Calculated properties

Q: What does r2SCAN meta-GGA give for the $\mathrm{V_{Sc}}^{×}$ defect (5-fold site) in Sc$_{10}$As$_3$Se$_3$ (P31m, #157) (48 atoms per supercell)?
A: The mean radial displacement of the defect's first coordination shell (positive outward) is 0.018 Å and the maximum host-atom displacement Δr$_{max}$ is 0.147 Å.

Q: What does r2SCAN meta-GGA give for a neutral Sr vacancy in Sr2PtH6 (Cmce) (36-atom cell)?
A: The mean radial displacement of the defect's first coordination shell (positive outward) is 0.216 Å and the maximum host-atom displacement Δr$_{max}$ is 0.313 Å.

Task: estimate the r2SCAN meta-GGA result for the $\mathrm{V_{Zn}}^{×}$ defect in Hf$_3$AuCu$_2$Zn$_3$ (P31m, #157) (27 atoms per supercell).
Answer: mean radial displacement of the defect's first coordination shell (positive outward) -0.047 Å and maximum host-atom displacement Δr$_{max}$ 0.231 Å

Task: estimate the DFT (PBEsol) result for the $\mathrm{Fe_{Cu}}^{×}$ defect in CuFeCl$_3$Br (P1, #1) (24 atoms per supercell).
Answer: mean radial displacement of the defect's first coordination shell (positive outward) -0.011 Å and maximum host-atom displacement Δr$_{max}$ 0.069 Å

Q: What does r2SCAN meta-GGA give for a neutral Se-on-S antisite (site 1 of 3) in Hg2Zn3S3Se2 (R3m) (40-atom cell)?
A: The mean radial displacement of the defect's first coordination shell (positive outward) is 0.083 Å and the maximum host-atom displacement Δr$_{max}$ is 0.154 Å.

Q: What does r2SCAN meta-GGA give for the $\mathrm{V_{Mg}}^{×}$ defect (site 2 of 2) in Mg$_2$ScSbO$_6$ (R3, #146) (40 atoms per supercell)?
A: The mean radial displacement of the defect's first coordination shell (positive outward) is 0.174 Å and the maximum host-atom displacement Δr$_{max}$ is 0.215 Å.

Task: estimate the r2SCAN meta-GGA result for the $\mathrm{Pd_{Ag}}^{×}$ defect in SrPdAg$_4$ (F$\bar{4}$3m, #216) (24 atoms per supercell).
Answer: mean radial displacement of the defect's first coordination shell (positive outward) -0.016 Å and maximum host-atom displacement Δr$_{max}$ 0.111 Å

Task: estimate the r2SCAN meta-GGA result for the $\mathrm{V_{Ca}}^{×}$ defect in Ca$_2$Cr$_3$O$_8$ (C2/m, #12) (26 atoms per supercell).
Answer: mean radial displacement of the defect's first coordination shell (positive outward) 0.126 Å and maximum host-atom displacement Δr$_{max}$ 0.246 Å

Task: estimate the r2SCAN meta-GGA result for the $\mathrm{S_{As}}^{×}$ defect (site 1 of 2) in Y$_8$SiAs$_4$S$_3$ (R$\bar{3}$m, #166) (32 atoms per supercell).
Answer: mean radial displacement of the defect's first coordination shell (positive outward) 0.011 Å and maximum host-atom displacement Δr$_{max}$ 0.023 Å

Task: estimate the r2SCAN meta-GGA result for the $\mathrm{V_{Co}}^{×}$ defect in RuCoNiAl (I$\bar{4}$m2, #119) (32 atoms per supercell).
Answer: mean radial displacement of the defect's first coordination shell (positive outward) -0.028 Å and maximum host-atom displacement Δr$_{max}$ 0.087 Å

Task: estimate the r2SCAN meta-GGA result for the $\mathrm{Sn_{Sr}}^{×}$ defect in SrSnF$_6$ (R$\bar{3}$, #148) (32 atoms per supercell).
Answer: mean radial displacement of the defect's first coordination shell (positive outward) -0.022 Å and maximum host-atom displacement Δr$_{max}$ 0.039 Å

Q: What does r2SCAN meta-GGA give for the $\mathrm{V_{Pt}}^{×}$ defect (site 1 of 3) in Ba$_2$Pt$_5$Ga$_4$ (Fmmm, #69) (33 atoms per supercell) (remark: doubtful: the result may have an error that comes from the set-up or the analysis)?
A: The mean radial displacement of the defect's first coordination shell (positive outward) is -0.107 Å.